Simulation summary

| Compound | Symmetry | Case | Method | Remark | Result |
|---|---|---|---|---|---|
| monoclinic hafnium oxide | P2_1/c, no. 14 | S at the O position, charge -1, spin 1/2, on the O site with 3 Hf at a mean 2.08 Å, about C1 symmetry, nucleus: Hf with 7 O at 2.06 to 2.27 Å, 3.13 Å from the atom with the most spin | HSE06 | - | net spin within the atom's Voronoi cell 0.174 electrons; s-orbital spin population in the atom's PAW sphere 0.001 electrons; integrated p spin density inside the atomic PAW sphere 0.003 electrons; d-orbital spin population in the atom's PAW sphere 0.150 electrons |
| α-cristobalite SiO2(101) with 4.9 Q³ silanols/nm² | - | C atom (in C5H14InO; bonded to 3 H and C; one of 2 alike) of reacted InMe2(OiPr) (turned into C5H14InO (with H from the slab, on O)), surface concentration Γ = 0.61 nm⁻² | HSE06 ΔSCF on r²SCAN+rVV10 geometries | its lab check passed, but had no case like this; other products may be lower | C 1s core ionization energy (relative to the vacuum level of the surface with no adsorbate, calibrated using one experimental peak) 290.72 eV |
| additional tin atom in the amorphous Ta75Si25 matrix | - | relaxed from the largest voids, site-averaged | r²SCAN | a learned potential made the glass | q_Bader(Sn) at the energy minimum -0.55 e; volume enclosed by the zero-flux surfaces around Sn at its equilibrium site 20.7 Å3; magnetic moment of Sn at rest 0.0 μB; nearest-neighbour distance from Sn at its equilibrium position 2.65 angstrom |
| free pair of neutral niobium and antimony atoms | - | state: lowest found, energy reference: free atoms | scalar-relativistic LDA | not checked against measurements | interaction energy ΔE_int at 2.4 Å -3.935 eV |
| non-crystalline HfO2 layer over a non-crystalline Al2O3 underlayer | - | O atom (bonded to 1 Al at 1.83 Å and 2 Hf at 2.09 to 2.13 Å; 2.8 Å from the defect's centre; 1.7 Å into the amorphous HfO2 from the interface) at an O vacancy (charge 0; 3.1 Å into the amorphous HfO2 from the interface) in a stack | PBEsol ΔSCF on HSE06 geometries | atoms' shifts narrowly missed their lab check; one small model of the interface | ΔBE (O 1s, same atom, with defect minus without) 0.07 eV; O 1s ΔBE, initial-state part (with defect minus without, same atom) 0.19 eV; ΔEB^final(O 1s), screening term only, vs. the same atom without the defect -0.12 eV |
| m-HfO2 (-111) slab in vacuum (P21/c, 6 cation layers) | - | bare, doped with 1 La for Hf and 1 F for O per 44 Å² cell, dopants in the second cation layer | r²SCAN+rVV10 | not checked against measurements | mean effective coordination number (ECoN) of La 6.7; mean lanthanum bond length ⟨d⟩ 2.360 angstrom; average atoms-in-molecules (AIM) charge on lanthanum 2.14 e; mean number of cations bound to F 3; mean fluorine bond length ⟨d⟩ 2.250 angstrom; average atoms-in-molecules (AIM) charge on fluorine -0.78 e |
| amorphous In-Ga-Zn oxide (In:Ga:Zn = 1:1:2) | - | In atom (bonded to 5 O; 2.64 Å from the defect) at interstitial H (charge -1; as a hydroxyl; nearest metals In at 2.5 Å, In at 2.6 Å, In at 2.8 Å, Zn at 2.8 Å and Ga at 3.0 Å) | HSE06 on r²SCAN geometries | such values missed their lab check, which had only other elements; a learned potential made the glass; metals trap two of the electrons, and in HSE06 such forms are almost never as stable as charge +1; includes a lasting rearrangement of the glass | C_Q(¹¹⁵In) -134 MHz |
| gas-phase dissociative electron attachment e⁻ + Mo(EtCp)2 → Mo(EtCp) + EtCp⁻ | - | - | r²SCAN-D4//ωB97X-D3(BJ) | not checked against measurements | thermochemical threshold at 0 K 3.60 eV |
| diamond cubic silicon | Fd-3m, no. 227 | complex formed by N at an interstitial site and Sn at a substitutional site, charge 0, spin 1/2, about Cs symmetry, nucleus: Si with 1 N at 1.76 Å, 3 Si at 2.32 to 2.65 Å and 1 Sn at 2.63 Å, 2.65 Å from the atom with the most spin | r²SCAN on HSE06 geometries | sensitive to the k-mesh; the isotropic part lacks core polarization | ²⁹Si Fermi contact term -35.5 MHz; anisotropic ²⁹Si hyperfine constant b (A∥ = a + 2b) -2.95 MHz |
| H-terminated Ge(100)-(2×1) (one H per dimer atom) | - | band of the bend of GeH bonded to three Ge (6 modes per cell) at the reacting site after the step Ge-H* + Hf(NMe2)4 → Ge-Hf(NMe2)3* + HNMe2, supercell cross-section 1.3 nm² | r²SCAN+rVV10 | not checked against measurements; this method's intensities are noisy on Si and Ge, and weak ones by twofold or more; the product may have lower forms | IR intensity per cell with the field normal to the surface 1.0 km/mol |
| c-[C(CH2CH3)(O)CCCHCH]* + O* → c-[C(CH2CH3)(O)CCCCH]* + OH* on Ru(10-15) | - | - | harmonic transition-state theory on r²SCAN+rVV10//rev-vdW-DF2 | the same calculation in rev-vdW-DF2 missed its lab check on barriers | log10 of the forward rate constant in site⁻¹ s⁻¹ at 200 °C and unit coverages -5.2; log10 of the forward rate constant in site⁻¹ s⁻¹ at 300 °C and unit coverages -1.9; log10 of the forward rate constant in site⁻¹ s⁻¹ at 400 °C and unit coverages 0.4; base-10 logarithm of the per-site reverse rate constant in s⁻¹ at 300 °C and unit coverages 1.0 |
| free-standing (112) slab of tetragonal (P42/nmc) ZrO2 with 8 cation layers | - | 1 adsorbed H2O per face per 37 Å² surface unit cell, indices based on a 3.6 × 3.6 × 5.2 Å unit cell | PBEsol on r²SCAN+rVV10 geometries | the same calculation in r2SCAN+rVV10 missed its lab check; it may have no barrier to the lower form; only metastable | surface energy γ (mean of both faces, relative to the crystal and free H2O at 0 K) 0.64 J m⁻²; integral adsorption energy per H2O, starting from the uncovered film (negative for exothermic uptake) -2.205 eV |